Computed values

Task: estimate the HSE result for a neutral H vacancy in CeIrAlH2 (P63/mmc) (30-atom cell).
Answer: DOS near E$_F$ (about ±0.4 eV) 0.296 states/eV per atom, spin polarization near the Fermi level -2.54 % and max. atomic spin moment m$_s$ 0.931 Bohr magnetons

Task: estimate the optB86b-vdW result for the Au$_{\mathrm{Pd}}$ defect in SrPdGe$_3$ (I4mm) (substitution level 1/5).
Answer: DOS near E$_F$ (about ±0.4 eV) 0.324 states/eV per atom

Task: estimate the BLYP result for CrB-type YSi (Cmcm).
Answer: DOS near E$_F$ (about ±0.4 eV) 0.574 states/eV per atom

Q: What does r²SCAN give for the V$_{\mathrm{Ca}}^{0}$ defect (next to 4 Ba, 6 Ca and 2 Sr) in Ba$_3$Sr$_3$Ca$_8$ (P$\bar{1}$) (periodic cell with 28 atoms)?
A: The DOS near E$_F$ (about ±0.4 eV) is 1.286 states/eV per atom.

Task: estimate the HISS result for the V$_{\mathrm{Se}}^{0}$ defect (site 3 of 3) in PdNb$_2$Se$_6$ (C2/m) (periodic cell with 27 atoms).
Answer: DOS near E$_F$ (about ±0.4 eV) 0.230 states/eV per atom

Task: estimate the r²SCAN result for the Ta$_{\mathrm{V}}$ defect in VW$_2$Si$_6$ (I4/mmm) (substitution level 1/4).
Answer: DOS near E$_F$ (about ±0.4 eV) 0.227 states/eV per atom

Task: estimate the r²SCAN result for ordered Zr$_{1.75}$Ti$_{0.25}$Co (C2/m) (closely spaced impurity pair).
Answer: DOS near E$_F$ (about ±0.4 eV) 1.054 states/eV per atom and binding energy E$_b$ of the defect pair (negative for attraction) -0.061 eV

Q: What does r²SCAN give for HfAgZn (P4/nmm)?
A: The DOS near E$_F$ (about ±0.4 eV) is 0.507 states/eV per atom.

Task: estimate the r²SCAN result for the Ni$_{\mathrm{As}}$ defect in Sc$_4$AsTe$_3$ (Cmmm) (substitution level 1/4).
Answer: DOS near E$_F$ (about ±0.4 eV) 0.502 states/eV per atom

Task: estimate the AM05 result for the Pt$_{\mathrm{Si}}^{0}$ defect in CaPt$_4$Si$_2$ (P4$_2$/mnm) (periodic cell with 28 atoms).
Answer: DOS near E$_F$ (about ±0.4 eV) 0.423 states/eV per atom

Task: estimate the r²SCAN result for Cu6BiSbSe8 (Amm2).
Answer: DOS near E$_F$ (about ±0.4 eV) 0.547 states/eV per atom and mixing energy relative to Cu$_3$SbSe$_4$ and Cu$_3$BiSe$_4$ in the Pmm2 structure -1.777 meV atom⁻¹

Q: What does DFT-LDA give for Ba2Si3 (Cmcm)?
A: The DOS near E$_F$ (about ±0.4 eV) is 0.494 states/eV per atom.